Compound	Symmetry	Method	Result
ZnSc2F8	C2/m	r2SCAN	field gradient Vzz (Zn) -6.45 ×10²¹ V/m²; field gradient's asymmetry (Zn) 0.76; quadrupole coupling size (Zn) 19.0 MHz; highest NQR line (Zn) 5.24 MHz; field gradient Vzz (Sc) -4.02 ×10²¹ V/m²; field gradient's asymmetry (Sc) 0.47
Y2ZrNi2	Immm	r2SCAN	field gradient Vzz (Ni) 5.23 ×10²¹ V/m²; field gradient's asymmetry (Ni) 0.93; quadrupole coupling size (Ni) 20.5 MHz; highest NQR line (Ni) 11.6 MHz